{"compound": "NaCl-type GaN with 16.7% Ca and 8.33% Ta substitution on the cation sublattice", "system": "σ = 0, single SQS configuration, Ga36Ca8Ta4N48", "method": "DFT-r2SCAN", "remark": "the same calculation in r2SCAN+rVV10 missed its lab check", "relative energy with respect to the wurtzite phase [meV per formula unit]": 494.8}
{"compound": "layered hexagonal AlN alloyed with Ca and Ta (25% and 12.5% of the cation sublattice, respectively), flat layers imposed", "system": "σ = 0, single SQS configuration, Al30Ca12Ta6N48", "method": "r2SCAN+rVV10", "remark": "not checked against measurements", "relative energy with respect to the wurtzite phase [meV per formula unit]": 157.5}
{"compound": "zinc blende AlN doped with 8.33% B on the cation sites", "system": "σ = 0, single SQS configuration, Al44B4N48", "method": "DFT-r2SCAN", "remark": "not checked against measurements", "relative energy with respect to the wurtzite phase [meV per formula unit]": 40.8}
{"compound": "planar-constrained hexagonal h-Al0.75Sc0.25N with 8.33% of the cations replaced by Gd", "system": "σ = 0, single SQS configuration, Al32Sc12Gd4N48", "method": "HSE06 on r2SCAN+rVV10 geometries", "remark": "not checked against measurements", "relative energy with respect to the wurtzite phase [meV per formula unit]": 137.3}
{"compound": "zinc blende AlN doped with 16.7% Y on the cation sites", "system": "σ = 0, single SQS configuration, Al40Y8N48", "method": "r2SCAN+rVV10", "remark": "not checked against measurements", "relative energy with respect to the wurtzite phase [meV per formula unit]": -14.0}
{"compound": "NaCl-type AlN with 4.17% Li and 8.33% Ti substitution on the cation sublattice", "system": "σ = 0, single SQS configuration, Al42Ti4Li2N48", "method": "DFT-PBEsol", "remark": "the same calculation in r2SCAN+rVV10 missed its lab check", "relative energy with respect to the wurtzite phase [meV per formula unit]": 123.6}
{"compound": "zinc blende Zn0.67Mg0.33O doped with 8.33% Be on the cation sites", "system": "σ = 0, single SQS configuration, Zn28Mg16Be4O48", "method": "HSE06 on r2SCAN+rVV10 geometries", "remark": "not checked against measurements", "relative energy with respect to the wurtzite phase [meV per formula unit]": 26.7}
{"compound": "zinc blende GaN", "system": "σ = 0", "method": "HSE06 on r2SCAN+rVV10 geometries", "remark": "not checked against measurements", "relative energy with respect to the wurtzite phase [meV per formula unit]": 18.9}